- Na2BeSe2 (Ibam): DFT-r2SCAN E(VB) − E(VB−1) 0.16 eV
- monoclinic TlLiNaF5 (C2/c): DFT-r2SCAN E(VB) − E(VB−1) 0.00 eV
- SnGe2S6 (C2/c): r2SCAN+rVV10 E(VB) − E(VB−1) 0.03 eV
- monoclinic BiNa7O6 (C2/m): DFT-r2SCAN E(VB) − E(VB−1) 0.01 eV
- orthorhombic CdDyCsTe3 (Cmcm): r2SCAN+rVV10 E(VB) − E(VB−1) 0.05 eV
- hexagonal Te (P63mc): r2SCAN+rVV10 E(VB) − E(VB−1) 0.56 eV
- monoclinic CsC3ON3 (P21/c): DFT-r2SCAN E(VB) − E(VB−1) 0.00 eV
- cubic InKCs2Cl6 (Fm-3m): r2SCAN+rVV10 E(VB) − E(VB−1) 0.00 eV
- Tl2HfTe3O12 (R-3m): DFT-r2SCAN E(VB) − E(VB−1) 0.00 eV
- monoclinic SnMgF4 (C2/c): DFT-r2SCAN E(VB) − E(VB−1) 0.60 eV
- triclinic Cr2Sr5N7 (P-1): DFT-r2SCAN E(VB) − E(VB−1) 0.75 eV
- monoclinic PdMgY2O6 (P21/c): DFT-r2SCAN E(VB) − E(VB−1) 0.00 eV